Pca2₁ Hf0.5Zr0.5O2 with 6.25% Ce on the cation sites, film orientation (111), biaxial strain +3%, one Hf15Zr15Ce2O64 SQS, switching path: uniform, polar ↔ spacer layer swap
functional: HSE06 on r²SCAN+rVV10 geometries
remark: not checked against measurements; may be too low, as this method's own top may lie elsewhere
polarization switching barrier: 8.9 meV per formula unit

the gas-phase reaction MoH2Cp2 + Si(OH)(OSiH3)3 → MoH(OSi(OSiH3)3)Cp2 + H2, second reactant: a molecular model of a lone silanol; surface modeled: silica
functional: transition-state theory with Eckart tunneling on PBE0-D3(BJ)//ωB97X-D3(BJ)
remark: not checked against measurements
decadic logarithm of the reaction rate constant in cm³ per molecule per second at 100 °C in the high-pressure limit: -37.7
decadic logarithm of the reaction rate constant in cm³ per molecule per second at 200 °C in the high-pressure limit: -33.2
decadic logarithm of the reaction rate constant in cm³ per molecule per second at 300 °C in the high-pressure limit: -30.2
decadic logarithm of the reaction rate constant in cm³ per molecule per second at 400 °C in the high-pressure limit: -28.1

clean (110) surface of tungsten, reaction MoCl5 → MoCl5* (between the inhibitors) at a full inhibitor layer of 1-hexene (bound by BuCHCH2 → C6H11* + ½ H2; 3.4 per nm²), surface cell area 1.48 nm²
functional: rev-vdW-DF2//r²SCAN+rVV10
remark: not checked against measurements; the inhibitors move aside, over an unknown barrier
reaction energy before product desorption, relative to the separated reactants: -3.25 eV

the gas-phase dissociation Ir(CO)3(NO) → Ir(CO)2(NO) + CO
functional: PBE0-D3(BJ)//ωB97X-D3(BJ)
remark: not checked against measurements
energy required to break the bond at T = 0 K: 1.49 eV

CH3Cl/Cu(111), clean surface, molecularly adsorbed at 1.14 per nm²
functional: r²SCAN+rVV10
surface deformation energy: 0.03 eV
adsorbate distortion energy: 0.00 eV
adsorbate-surface interaction energy relative to the deformed fragments: -0.47 eV
adsorption energy contribution from nonlocal vdW correlation: -0.23 eV
zero-point vibrational energy difference upon adsorption: 0.02 eV
harmonic wavenumber of the highest-frequency adsorbate mode: 3168 cm^-1

monoclinic HfO2, Co interstitial defect, total magnetic moment 2 μB for q = +1 and 1 μB for q = 0, metastable configuration at q = 0
functional: HISS
remark: such values missed their lab check
E_rel (q = +1, from the q = 0 geometry): 1.11 eV
Huang–Rhys S of the final charge state +1 after a vertical transition at the geometry of charge state 0: 44
effective phonon energy ħΩ in charge state +1, along the +1/0 configuration coordinate: 20 meV
E_rel (q = 0, from the q = +1 geometry): 1.06 eV
Huang–Rhys S of the final charge state 0 after a vertical transition at the geometry of charge state +1: 38
effective phonon energy ħΩ in charge state 0, along the +1/0 configuration coordinate: 23 meV

BMe3 adsorbed on α-quartz SiO2(0001) with 9.7 geminal silanols per nm², coverage 0.70 per nm², intact
functional: rev-vdW-DF2//r²SCAN+rVV10
remark: the same calculation in r2SCAN+rVV10 missed its lab check
E_ad (negative values indicate attraction to the surface): -0.32 eV

bond-breaking step that turns adsorbed CH3OH into adsorbed CH2OH plus hydrogen adatom on Al/Sc-terminated Al3Sc(111)
functional: harmonic transition-state theory on rev-vdW-DF2
remark: this method missed its lab check on barriers
log10 of the forward rate constant in s⁻¹ at 200 °C: -1.7
log10 of the forward rate constant in s⁻¹ at 300 °C: 0.7
log10 of the forward rate constant in s⁻¹ at 400 °C: 2.4
log₁₀(k_−1/s⁻¹), reverse step, per site with θ = 1 for each reacting adsorbate, T = 300 °C: 1.9
log10 of the fraction of gas-phase collisions with the surface that lead to reaction at 300 °C: -7.6

aqueous cleavage of the Ge-Cl bond of Ge(OH)3-Cl by HF with H3O⁺, microsolvated by 3 additional H2O, c(preassociated etchant) = 1 mol/L, associative path
functional: r²SCAN-D4/SMD//B3LYP-D4
remark: this method missed its lab check
ΔG(separated reactants → reactant complex) at 25 °C: 23.6 kJ/mol
first transition-state free energy with respect to infinitely separated reactants (germanium–fluorine bond formation and hydrogen transfer, 25 °C): 26.8 kJ/mol
ΔG(separated reactants → intermediate adduct) at 25 °C: 14.4 kJ/mol
G(TS2) − G(separated reactants) for the Ge–Cl bond-breaking step at 25 °C: 42.3 kJ/mol
product-complex free energy at 25 °C, referenced to the free reactants: 36.2 kJ/mol

aqueous equilibrium [Zr(OH)2(H2O)6]²⁺ + NO3⁻ + H⁺ ⇌ [Zr(NO3)(OH)(H2O)5]²⁺ + 2 H2O, ligand, in any protonation state: nitrate
functional: ωB97M-V/SMD//B3LYP-D4 with 12 explicit outer waters
remark: not checked against measurements, and ωB97M-V/SMD's mean absolute error on binding constants is 1.8 log units
log10(K_eq) at T = 25 °C: 1.7
standard reaction Gibbs energy at 25 °C: -9.7 kJ/mol

the aqueous equilibrium [SiF3(OH)2]⁻ + HF ⇌ [SiF4(OH)(H2O)]⁻
functional: ωB97M-V/SMD//B3LYP-D4 with 12 explicit outer waters
remark: not checked against measurements, and ωB97M-V/SMD's mean absolute error on binding constants is 1.8 log units
log10(K_eq) at T = 25 °C: 3.7
standard reaction Gibbs energy at 25 °C: -21.2 kJ/mol

gas-phase reaction AlHMe2 + H2O → AlMe2(OH) + H2
functional: ωB97M(2)//PBE0-D3(BJ)
remark: not checked against measurements; the reactants first form a complex; the barrier from the reactants' complex may be much higher
single-step enthalpy barrier at 298 K from separated reactants: -21.3 kJ/mol

β-Si3N4(0001) with 6.0 NH2 and 6.0 NH per nm², F atom (bonded to W; one of 6 alike) of intact adsorbed WF6, coverage 0.67 per nm²
functional: r²SCAN ΔSCF on r²SCAN+rVV10 geometries
remark: its lab check passed, but had no case like this; less sure, as electrons probably drifted into a level that the hole pulls down
F 1s binding energy (referenced to the vacuum level of the adsorbate-free surface, calibrated to one measured line): 689.64 eV

Si-terminated fluorite NiSi2(111) roughened by a compact island of about half a monolayer of its own atoms, cut with its top layer 0.78 Å above the next (Ni) layer, 151 Å² surface cell
functional: PBEsol + Boltzmann transport
remark: the same calculation in r2SCAN missed its lab check on pure metals
1 − p, with p the Fuchs specularity parameter (0 for specular reflection): 0.716
thickness-normalized surface resistivity contribution, Δρ·t per surface, thick film: 20.29 μΩ cm nm

D022 Al3Hf, r2SCAN-optimized geometry
functional: HSE06
average Fermi velocity: 8.84 ×10⁵ m/s

Cu2O(100) with 5.6 bridging OH per nm² (a model of copper's native oxide), reaction O-H* + HfCp2Me2 → O-Hf(C5H5)2Me* + CH4 (HfCp2Me2 = bis(cyclopentadienyl)dimethylhafnium), 1.43 nm² cell, gas at 10 Pa
functional: transition-state theory on r²SCAN+rVV10
remark: this method missed its lab check on sticking probabilities
Arrhenius activation energy at 250 °C, relative to the adsorbed state: 0.29 eV
log10(ν / s⁻¹) of the reaction out of the adsorbed state at 250 °C: 11.1
base-10 logarithm of the unimolecular rate constant from the adsorbed state in s⁻¹ at 250 °C: 8.3
decadic logarithm of the reverse reaction rate constant, k in s⁻¹, at 250 °C: -8.9
log10 of the reactive sticking coefficient at 250 °C: -0.8